DFT results

Task: estimate the r2SCAN result for the 12 Zn atoms in a-In-Zn-O (cation ratio In:Zn = 5:1) (non-defective cell, melt-quench realization 5) (remark: not checked against measurements; a learned potential made the glass).
Answer: standard deviation of per-atom Zn 1s binding-energy shifts in the initial-state approximation 0.25 eV, lowest Zn 1s binding energy relative to the mean over Zn atoms (initial state) -0.31 eV and initial-state EB,max − ⟨EB⟩ for the Zn 1s level of these atoms 0.44 eV